Task: estimate the harmonic transition-state theory on rev-vdW-DF2 result for H transfer to the surface (Si2H6* → SiH3SiH2* + H*) on the Si-terminated Mo3Si(110) slab with a preadsorbed F layer of 17.7 atoms nm⁻² (cell cross-section 1.35 nm^2) (remark: this method missed its lab check on clean surfaces' barriers; the surface itself rearranges; the layer rearranges into a higher form than its reference, and a lower one may exist).
Answer: log10(reaction probability per collision from the gas) at 300 °C, site blocking by the layer ignored -24.8

Task: estimate the harmonic transition-state theory on optB88-vdW//rev-vdW-DF2 result for the conversion of adsorbed 1,3-cyclohexadiene into cyclo[CH2CHCHCHCHCH]* and H* on Mo(110) precovered with 1.8 CH2CHCHCH2/nm² (1.12 nm² cell, chd: 1,3-cyclohexadiene) (remark: the same calculation in rev-vdW-DF2 missed its lab check on clean surfaces' barriers; the layer has a lower arrangement that the search missed; any barrier to entering the layer is left out; may be too fast, as any rise to the separated fragments isn't counted).
Answer: log10(reaction probability per collision from the gas) at 300 °C, site blocking by the layer ignored 0.0

Task: estimate the harmonic transition-state theory on optB88-vdW//rev-vdW-DF2 result for the reaction CH3OH* → CH3O* + H* on Ru(0001) precovered with 1.9 chd per nm² (1.59 nm² cell, chd: 1,3-cyclohexadiene) (remark: the same calculation in rev-vdW-DF2 missed its lab check on clean surfaces' barriers; any barrier to entering the layer is left out).
Answer: log10(reaction probability per collision from the gas) at 300 °C, site blocking by the layer ignored -1.3

Q: What does harmonic transition-state theory on RPBE//rev-vdW-DF2 give for the reaction Ir(EtCp)(chd)* → Ir(cyclo[CH2CHCHCHCHCH])(EtCp)* + H* on Ir(211) precovered with 7.7 NH per nm² (1.82 nm² cell, chd: 1,3-cyclohexadiene) (remark: may be too fast, as any rise to the separated fragments isn't counted)?
A: The log10(reaction probability per collision from the gas) at 300 °C, site blocking by the layer ignored is -32.6.